[MACE-MPA-0 (machine-learned potential)] Mg4GaPb (Fd-3m): shear modulus (Hill average) = 18.60 GPa, Young's modulus (Hill average) = 47.95 GPa, highest zone-centre vibration of the computed cell = 218.0 cm⁻¹, energy relative to the P4/mmm order = -2.009 meV/atom, Poisson's ratio (Hill average) = 0.289, longitudinal speed of sound in a polycrystal = 3.888 km/s